Computed values

Q: What does GGA-PBEsol give for a thin (110)-oriented layer of CrAl (about 11 Å thick, with gallium in place of the outermost aluminum) (remark: doubtful)?
A: The magnetic moment per atom is 0.23 μ_B/atom.

Q: What does HSE12s give for the (10-10) surface of NiRhF6 [R-3] (5.7 Å film)?
A: The magnetic moment per atom is 0.38 μ_B/atom.

Task: estimate the GGA-PBEsol result for Ti₂Co₃Al(100) [Cmmm, no. 65] (d_slab = 6.2 Å).
Answer: magnetic moment per atom 0.00 μ_B/atom

Task: estimate the vdW-DF2 result for NiCu [Pnma].
Answer: magnetic moment per atom 0.01 μ_B/atom

Task: estimate the r²SCAN result for CoPdNi(100) [C2/m, no. 12] (d_slab = 10.6 Å).
Answer: magnetic moment per atom 1.03 μ_B/atom

Q: What does GGA-PBEsol give for a thin (110)-oriented layer of Co₂AlSi (roughly 8 angstroms thick, using the ordered phase's crystallographic axes, outermost aluminum atoms replaced by gallium)?
A: The magnetic moment per atom is 0.15 μ_B/atom.

Q: What does GGA-PBEsol give for Ti₂CoAl(112̄0) [R3m, no. 160] (d_slab = 7.1 Å)?
A: The magnetic moment per atom is 0.06 μ_B/atom.

Q: What does r²SCAN-L give for Fe₂Pd₁₂ZnHg [I4/mmm, no. 139]?
A: The magnetic moment per atom is 0.56 μ_B/atom.

Q: What does GGA-PBEsol give for TiWCo5RuAl4 [Pmmm]?
A: The magnetic moment per atom is 0.20 μ_B/atom.

Q: What does r²SCAN give for Ti₃Co₂(110) [P4/mmm, no. 123] (d_slab = 4.2 Å) (remark: doubtful: two programs disagree under PBEsol)?
A: The magnetic moment per atom is 0.07 μ_B/atom.

Task: estimate the HSE result for the (11-20) surface of LiTbSe2 [R-3m] (8.1 Å film).
Answer: magnetic moment per atom 1.50 μ_B/atom

Q: What does HSE06+D3(BJ) give for a free-standing 2D crystal of VSnPtS₆ [Cm, no. 8] (2 ML)?
A: The magnetic moment per atom is 0.11 μ_B/atom.

Q: What does r²SCAN+rVV10 give for CuTa₂O₆(100) [P1̄, no. 2] (d_slab = 3.6 Å) (remark: not the ground state)?
A: The magnetic moment per atom is 0.11 μ_B/atom.

Task: estimate the r²SCAN result for the (010) surface of Ni5Ge [Cmmm] (10.4 Å film).
Answer: magnetic moment per atom 0.29 μ_B/atom

Q: What does WC give for RuCo₂Ni₂Al₅ [P4mm, no. 99]?
A: The magnetic moment per atom is 0.03 μ_B/atom.

Q: What does GGA-PBEsol give for MgCe [Pm3̄m, no. 221] (remark: doubtful)?
A: The magnetic moment per atom is 0.22 μ_B/atom.